DFT results

indium gallium oxide (amorphous, 1 In per 1 Ga), In atom (bonded to 6 O; to 5 O without the defect; 3.46 Å from the defect) at an O vacancy (charge 0; the missing O was bonded to 1 In and 2 Ga; nearest metals In at 1.3 Å, Ga at 1.6 Å, In at 3.5 Å, Ga at 3.5 Å and Ga at 3.5 Å) by HSE06 on r²SCAN geometries (remark: such values missed their lab check, which had only other elements; a learned potential made the glass; includes a lasting rearrangement of the glass) -> indium-115 quadrupolar coupling C_Q 268 MHz
a-In2O3, In atom (bonded to 6 O at 2.06 to 2.51 Å), quenched, defect-free, sample ID 6 by LAK on r²SCAN geometries (remark: such values missed their lab check, which had only other elements; a learned potential made the glass; the sign means little, as η is near 1) -> indium-115 quadrupolar coupling C_Q -237 MHz
amorphous mixed oxide of indium, gallium and zinc in the atomic proportions 3:1:1, In atom (bonded to 5 O at 2.09 to 2.29 Å), quenched, defect-free, sample ID 6 by LAK on r²SCAN geometries (remark: such values missed their lab check, which had only other elements; a learned potential made the glass) -> indium-115 quadrupolar coupling C_Q 273 MHz
amorphous In-Zn oxide (In:Zn = 1:1), In atom (bonded to 5 O; to 6 O without the defect; 3.63 Å from the defect) at an O vacancy holding one H (charge +1; as H on metal; the missing O was bonded to 1 In and 3 Zn; nearest metals Zn at 2.0 Å, In at 2.2 Å, Zn at 2.3 Å, In at 3.0 Å and Zn at 3.1 Å) by HSE06 on r²SCAN geometries (remark: such values missed their lab check, which had only other elements; a learned potential made the glass; includes a lasting rearrangement of the glass) -> indium-115 quadrupolar coupling C_Q 376 MHz